DFT results

monoclinic Mg2ZrVN4 (P2/m) was studied in r²SCAN, where its mean distance d_avg of the 6 nearest atoms from the V site equals 2.097 Å. Within r2SCAN+D3(BJ), monoclinic HfVS4 (C2/m) is found to have a mean distance d_avg of the 6 nearest atoms from the V site of 2.404 Å. monoclinic V3HfSSe7 (Cm) was studied in r2SCAN+rVV10, where its mean distance d_avg of the 6 nearest atoms from the V site equals 2.511 Å. monoclinic V2ReS6 (Cm) was studied in r2SCAN+D3(BJ), where its mean distance d_avg of the 6 nearest atoms from the V site equals 2.335 Å.